ZnBe4S2Se3 (I-4m2) by r²SCAN (remark: doubtful) => electron effective mass 0.38 m0
GaSBr (Amm2) by LDA => electron effective mass 0.30 m0
CdHgZn2Te4 (Pm), +1.2% biaxial strain in the (001) plane by r²SCAN => electron effective mass 0.07 m0
Al3BN4 (R3m, no. 160) by revTPSS => electron effective mass 0.38 m0
BaNiF6 (R-3m), +1.5% biaxial strain in the (0001) plane by LDA (remark: doubtful) => electron effective mass 1.82 m0
CuNCO (P21/m) by LDA (remark: doubtful) => electron effective mass 1.76 m0
C5H10CdN4O4S2 (P212121), at 4 GPa by r2SCAN+D3(BJ) => electron effective mass 3.02 m0
HfSn2S6, sheet, +1.2% biaxial strain in its plane by PBEsol => electron effective mass 0.61 m0